DFT results

[LAK on r2SCAN geometries] underdense amorphous InGaZnO₄ of density 5.53 g/cm³, Zn atom (bonded to 4 O at 1.93 to 2.07 Å) (the lower in coupling of 2 such), defect-free, quenched sample 7 (remark: such values missed their lab check; a learned potential made the glass): electric quadrupole interaction constant C_Q(⁶⁷Zn) = 19.5 MHz